GGA-PBE run on ordered Hf2Al0.5Ga0.5 (I422) finished: a-axis length = 6.778 Å, c lattice constant = 5.283 Å, calculated density = 11.09 g cm⁻³, mean nearest-neighbour (NN) spacing = 2.808 Å
r²SCAN run on ordered HfS0.25Se1.75 (P3m1), under biaxial strain of +1% in the (0001) plane finished: calculated band gap = 0.87 eV
GGA-PBE run on HoCoCd2Ga3 (P-4m2), under biaxial strain of -1.5% in the (001) plane finished: electronic density of states near the Fermi level (within about 0.2 eV) = 0.836 states/eV per atom, spin polarization ratio near the Fermi energy = -36.65 %, highest spin moment of any atom = 3.591 Bohr magnetons, energy relative to the unstrained structure = 3.222 meV/atom, average in-plane stress (σ_xx + σ_yy)/2 (tensile > 0) = -1.726 GPa
r²SCAN run on Th2Al (I4/mcm) (remark: without LO-TO splitting) finished: maximum zone-center phonon frequency (no LO-TO splitting) = 260 1/cm